Simulation summary

Q: What does HSE06 ΔSCF on r2SCAN geometries give for a Ga atom (neighbours O at 1.86, 1.88, 1.95 and 2.17 Å; H at 1.67 Å; nearest metal Ga at 2.94 Å; 1.67 Å from the defect) at an O vacancy holding one H (charge -1; as H on metal; the missing O was bonded to 3 Ga; nearest metals Ga at 1.9 Å, Ga at 2.0 Å, Ga at 2.2 Å, Ga at 3.0 Å and Ga at 3.2 Å) in Ga2O3 (amorphous) (remark: not checked against measurements; a learned potential made the glass; metals trap two of the electrons; without the cell's charged background, about 0.2 eV higher per unit of positive charge)?
A: The ΔBE(Ga 2p) relative to the Ga mean in the defect-free film is -0.36 eV.

Q: What does r2SCAN ΔSCF give for a Ga atom (with a share of the trapped electrons; neighbours O at 1.84, 1.90 and 2.03 Å; nearest metal Zn at 2.56 Å; 1.59 Å from the defect) at an O vacancy (charge 0; the missing O was bonded to 2 In, 1 Ga and 1 Zn; nearest metals Ga at 1.6 Å, In at 1.9 Å, Zn at 2.3 Å, In at 2.7 Å and Ga at 3.0 Å) in amorphous mixed oxide of indium, gallium and zinc in the atomic proportions 1:1:2 (remark: not checked against measurements; a learned potential made the glass; includes a lasting rearrangement of the glass)?
A: The ΔBE(Ga 2p) relative to the Ga mean in the defect-free film is -0.50 eV.

Q: What does HSE06 ΔSCF on r2SCAN geometries give for a Ga atom (with a share of the trapped electrons; neighbours O at 1.92, 1.93 and 1.94 Å; nearest metal Zn at 2.41 Å; 3.89 Å from the defect) at an O vacancy holding one H (charge -1; as H on metal; the missing O was bonded to 1 Ga and 3 Zn; nearest metals Ga at 1.8 Å, Zn at 2.0 Å, Zn at 2.0 Å, Zn at 2.6 Å and In at 3.3 Å) in amorphous mixed oxide of indium, gallium and zinc in the atomic proportions 1:3:6 (remark: not checked against measurements; a learned potential made the glass; it may ionize in a larger cell; metals trap two of the electrons, and in HSE06 such forms are almost never as stable as charge +1; without the cell's charged background, about 0.2 eV higher per unit of positive charge)?
A: The ΔBE(Ga 2p) relative to the Ga mean in the defect-free film is -0.96 eV.

Q: What does r2SCAN ΔSCF give for a Ga atom (neighbours O at 1.78, 1.83, 1.85 and 1.95 Å; nearest metal Ga at 3.00 Å; 3.45 Å from the defect) at interstitial H (charge +1; as a hydroxyl; nearest metals In at 2.6 Å, In at 2.6 Å, In at 2.6 Å, Zn at 2.7 Å and Zn at 3.0 Å) in a-InGaZnO4 obtained at a quenching rate of 3 K ps⁻¹ (remark: not checked against measurements; a learned potential made the glass; without the cell's charged background, about 0.2 eV higher per unit of positive charge)?
A: The ΔBE(Ga 2p) relative to the Ga mean in the defect-free film is 0.17 eV.